DFT results

## Mo(110) + 3.6 Br nm⁻² (terrace), etch step *MoBr2 + *Br → MoBr3(g) (the Mo is an adatom, and takes Br from the terrace), surface unit cell of 1.12 nm²
RPBE//r2SCAN+rVV10 results
remark: not checked against measurements
reaction energy to the adsorbed product in its lowest form found: 0.50 eV

## amorphous HfO2 with 6.7 OH/nm², reaction O-H* + Hf(NMe2)4 → O-Hf(NMe2)3* + HNMe2 (Hf(NMe2)4 = tetrakis(dimethylamido)hafnium) at a full inhibitor layer of 2,2,6,6-tetramethyl-3,5-heptanedione (enol) (bound by Hthd + OH* → C11H19O2* + H2O; 1.7 per nm²), 1.19 nm² surface unit cell
rev-vdW-DF2//r2SCAN+rVV10 results
remark: not checked against measurements; a surface atom is drawn up, over an unknown barrier; one patch of a glass that a learned potential made
reaction energy to the adsorbed products, relative to the separated reactants: 0.69 eV
energy of the separated products relative to the separated reactants: 0.44 eV

## reaction between adsorbed Al(N(CH3)2)3 and adsorbed TaBr5 yielding Al(N(CH3)2)3Br and TaBr4 adsorbates on aluminum-terminated Al3Ta(110)
RPBE//rev-vdW-DF2 results
remark: this method puts whole depositions too far uphill
reaction energy E_rxn, non-interacting separate adsorbates: -0.52 eV

## Si(111) with a full layer of H, one on each top Si atom, etch step (*Si)GeI3 + I(g) → *Si• + GeI4(g) (I• breaking the last Ge-Si back bond, from the Ge side), surface unit cell of 1.15 nm²
RPBE//r2SCAN+rVV10 results
remark: not checked against measurements; without the halogen atom's spin-orbit coupling
net reaction energy including product desorption, relative to the separated reactants: -0.77 eV

## reaction Al(hfac)Cl2* → Al(hfac)Cl* + Cl* on Al-terminated θ-CuAl2(001), hfac: hexafluoroacetylacetonate
rev-vdW-DF2 results
remark: this method puts whole depositions too far uphill
reaction energy E_rxn, non-interacting separate adsorbates: -0.17 eV

## the reaction CHNH2* → CHNH* + H* on Si-terminated Mo3Si(110)
optB88-vdW//rev-vdW-DF2 results
remark: not checked against measurements
reaction energy E_rxn, non-interacting separate adsorbates: 0.41 eV

## the reaction HCN* → CN* + H* on Si-terminated PtSi(011) (axes b < a < c)
RPBE//rev-vdW-DF2 results
remark: not checked against measurements
reaction energy E_rxn, non-interacting separate adsorbates: -0.54 eV

## clean TiN(100), reaction [C6H6N]* + WCl5 → Cl* + [C6H6N]WCl4 at a full inhibitor layer of aniline (bound by aniline → C6H6N* + ½ H2; 4.5 per nm²), 1.78 nm² surface unit cell
optB88-vdW//r2SCAN+rVV10 results
remark: not checked against measurements; the separated products may be too high
energy of the separated products relative to the separated reactants: -0.33 eV

## ligand dissociation step Al(L)I* → AlI* + L* (L = N,N'-dimethylacetamidinate) on the Al/Ir-terminated IrAl(110) slab, Me-amd: N,N'-dimethylacetamidinate
r2SCAN+rVV10//rev-vdW-DF2 results
remark: this method puts whole depositions too far uphill
reaction energy E_rxn, non-interacting separate adsorbates: 0.31 eV

## bare Ir(111) surface, reaction NMe2* → NMe* + CH3* (ligand's decomposition on a metal; following HNMe2 → NMe2* + H), surface cell area 1.02 nm²
r2SCAN+rVV10 results
remark: not checked against measurements
reaction energy: -0.33 eV
best-site reaction energy to the product, among the sites sampled: -0.56 eV

## CH3CH(CH2)NCHCNC(ads) → CH3C(CH2)NCHCNC(ads) + H(ads) on Ni-terminated δ-Ni2Si(100) (axes b < a < c)
optB88-vdW//rev-vdW-DF2 results
remark: not checked against measurements
reaction energy E_rxn, non-interacting separate adsorbates: 0.01 eV

## Si2H6* → SiH3SiH2* + H* on Si-terminated tetragonal MoSi2(112) with 16.9 preadsorbed Si atoms/nm², 1.24 nm² surface supercell
RPBE//rev-vdW-DF2 results
remark: not checked against measurements; the surface itself rearranges; the layer rearranges into a lower form than its reference; the layer has a lower arrangement that the search missed
reaction energy E_rxn, non-interacting separate adsorbates: -1.25 eV